First-principles data

r²SCAN+rVV10 predicts that the reaction Ru(tmm)(CO)3 → C7H5O3Ru* + H* (by C-H scission; Ru(tmm)(CO)3 = tricarbonyl(trimethylenemethane)ruthenium) at a full inhibitor layer of imidazole (bound by imidazole → C3H3N2* + ½ H2; 4.4 per nm²), less one molecule per cell, on bare Ru(0001) slab (1.57 nm² cell) has a Bader partial charge on the reacting Ru atom in the transition-state structure of 0.10 e, a Bader partial charge on the reacting C atom in the transition-state structure of -0.37 e and a Bader partial charge on the reacting H atom in the transition-state structure of -0.05 e.